single Ta atom adsorbed at an A-type, square-microfaceted step of Re(0001) by r²SCAN+rVV10 (remark: this method missed its lab check on barriers) -> hopping barrier on the upper terrace 0.339 eV, hopping barrier along the step's foot 0.587 eV, barrier for descending the step by a hop, from its upper edge 1.108 eV, Ehrlich-Schwoebel barrier by a hop (descent saddle less terrace saddle) 1.024 eV, barrier for descending the step by exchange, from its upper edge 0.586 eV, Ehrlich-Schwoebel barrier by exchange (descent saddle less terrace saddle) 0.502 eV
gas-phase dissociation Ti(OMe)4(NHMe2)⁺ (in loosely held pieces) → Ti(OMe)4⁺ + HNMe2 by ωB97M-V//ωB97X-D3(BJ) (remark: not checked against measurements; DFT may falsely share the charge between the ion's pieces) -> dissociation energy at 0 K 1.92 eV
monoclinic ZrO₂(1̄11) hydroxylated to 2.3 terminal OH/nm² and 2.3 bridging OH/nm², with 2.3 H₂O/nm², reaction O-H* + WF6 → O-WF5* + HF (first ligand exchange), 1.33 nm² supercell by r²SCAN+rVV10 (remark: this method missed its lab check on barriers; a higher saddle may lie on the way; the saddle covers only a later part of the step; the saddle covers only part of the step) -> reverse barrier (from the adsorbed products) 0.69 eV
HF-induced splitting of InCl₂(H₂O)-SbH₂ (InSb model cluster) at its In–Sb bond under aqueous conditions, 1 M etchant, 3 extra explicit solvent waters, competing path to the lowest found, bond from metal to incoming group forms first by ωB97M-V/SMD//B3LYP-D4 (remark: this method missed its lab check; the vibrations don't confirm a saddle; the metal has fewer neighbors than in many solids, so may react far more easily than its film; the metal may hold too few waters; ωB97M-V's barriers on metals are below measured ones) -> Gibbs energy barrier at 25 °C (largest rise from the reactants or any minimum reached first) 107.0 kJ/mol